First-principles data

* Sr2CaPBi (P4/mmm, tetragonal), at 3 GPa: HSE06 unit cell dimension a 5.609 Å, c 5.300 Å, crystal density 4.534 g/cm³, average nearest-neighbor distance 2.953 Å, min. Ca–1NN distance 2.650 Å, distance from Ca to its farthest first-shell neighbor 2.650 Å